First-principles data

Compound & Symmetry & Case & Method & Remark & Result \\
\hline
tetragonal Ir5 Ta4 & I4/mmm & - & HSE06 & doubtful: the cell's symmetry or starting geometry may have kept it from a lower structure & electronic density of states near the Fermi level (within about 0.4 eV) 0.498 states/eV per atom \\
AlB2-type NbB2 & P6/mmm & - & LDA & - & electronic density of states near the Fermi level (within about 0.4 eV) 0.325 states/eV per atom \\
tetragonal Au1 In3 Pd4 & P4/mmm & neutral antisite gold on the palladium sublattice, periodic cell with 32 atoms & r2SCAN+SOC & - & electronic density of states near the Fermi level (within about 0.4 eV) 0.342 states/eV per atom \\
monoclinic Ca2 Mo1 O6 Sc1 & C2/m & - & r2SCAN+D3(BJ) & - & electronic density of states near the Fermi level (within about 0.4 eV) 0.215 states/eV per atom; spin polarization near the Fermi level 92.07 %; maximum atom-resolved spin moment 0.602 μ_B \\
triclinic Ag8 Ba3 Ga3 & P$\bar{1}$ & - & HISS & - & electronic density of states near the Fermi level (within about 0.4 eV) 0.418 states/eV per atom \\
orthorhombic Ag1 Al1 Cu3 Ti1 & Amm2 & - & PBEsol & - & electronic density of states near the Fermi level (within about 0.4 eV) 0.341 states/eV per atom; ΔE$_{mix}$ vs. Cmmm TiCu$_4$Al and Cmmm TiAg$_4$Al 38.43 meV atom⁻¹ \\
tetragonal B2 Co1 La1 Ru1 & I$\bar{4}$m2 & neutral antisite boron on the ruthenium sublattice, periodic cell with 25 atoms & r2SCAN & - & electronic density of states near the Fermi level (within about 0.4 eV) 0.485 states/eV per atom \\
anti-NiAs-type NbN & - & substitutional aluminum impurity at the niobium site, 1 of 18 replaced & LDA (VWN) & - & electronic density of states near the Fermi level (within about 0.4 eV) 0.260 states/eV per atom \\